First-principles data

MgPt6Cd intermetallic in Fm-3m, (110) surface by DFT-PBE => surface energy 1.44 J m⁻²
CsY2Te3 in P-3m1, (0001) surface by DFT-PBE => surface energy 0.28 J m⁻²
Na3TaBr2F6 in P-3, (01-12) surface by r2SCAN+rVV10 => surface energy 0.16 J m⁻²
BaIr2SiP in I4mm, (001) surface by DFT (r2SCAN) => surface energy 0.73 J m⁻²